{"formula": "Ni₂CuAl", "sg": "P2/m", "xc": "EAM (force field)", "remark": "doubtful: it relaxed to a cell whose proportions differ from the given one's by over 8%; without LO-TO splitting", "top zone-centre optical mode [cm⁻¹]": 347}
{"formula": "GaSc3N4", "sg": "Imm2", "xc": "HSE06", "volume [A^3/atom]": 13}
{"formula": "TiSn₂S₆", "sg": "P3̄1m", "xc": "r2SCAN+rVV10", "calculated bandgap [eV]": 0.3}
{"formula": "TaAu₆Ag", "sg": "C2/m", "xc": "r2SCAN", "volume [A^3/atom]": 17}
{"formula": "Sc₄Co₂Sn₅", "sg": "C2/m", "xc": "PBEsol", "density of states within about 0.4 eV of the Fermi energy [states/eV per atom]": 0.648}
{"formula": "C7H9NO2S", "sg": "P1", "case": "at 2 GPa", "xc": "rev-vdW-DF2", "calculated bandgap [eV]": 4.0}
{"formula": "NiOF₃", "sg": "C2/m", "case": "-2.4% [010] uniaxial strain, lateral dimensions fixed", "xc": "PBEsol+DMFT", "largest paramagnetic-state d-shell local moment at long times [Bohr magnetons]": 1.862, "largest unscreened (instantaneous) d-shell local moment [Bohr magnetons]": 1.896}
{"formula": "Mg₂GeSn₃O₆", "sg": "Cm", "xc": "PBEsol", "electron band mass [m_e]": 0.50}
{"formula": "CsKRhF₆", "sg": "P3m1", "case": "strained +4.5% in shear between [0001] and [11̄00]", "xc": "OFR2", "net magnetization [μB/atom]": 0.1}
{"formula": "sulphur dioxide (SO₂)", "sg": "Aea2", "case": "uniaxial strain ε = -2% along [010]", "xc": "GW (G0W0@r2SCAN)", "calculated bandgap [eV]": 7.0}
{"formula": "C₂H₈N₄O₃", "sg": "P2₁/c", "case": "at a pressure of 1.5 GPa", "xc": "r2SCAN+D3(BJ)", "lowest q = 0 optical phonon frequency ν_opt (minus sign if imaginary) [cm⁻¹]": 59.73}
{"formula": "Y₂ZrIr₃", "sg": "P4/mmm", "case": "-2% (001) biaxial strain", "xc": "PBEsol", "volume [A^3/atom]": 18}
{"formula": "C₁₀H₆Cl₂N₂S₂", "sg": "P1̄", "case": "at a pressure of 1 GPa", "xc": "optB88-vdW", "calculated minimum direct energy gap [eV]": 2.480}
{"formula": "Al₈N₂AsP₃Sb₂", "sg": "C2", "xc": "GW (G0W0@HSE06)", "calculated minimum direct energy gap [eV]": 1.812, "median ħω of optical transitions [eV]": 5.331}
{"formula": "C₈H₁₀ClNO", "sg": "P1̄", "xc": "r2SCAN+D3(BJ)-ATM", "formation enthalpy [eV/atom]": -0.3}
{"formula": "TiPdNiAl", "sg": "P6̄m2", "case": "+1% (101̄0) biaxial strain", "xc": "PBEsol", "energy difference ΔE with respect to the unstrained lattice [meV atom⁻¹]": 2.273, "mean biaxial stress (tension positive) [GPa]": 2.624}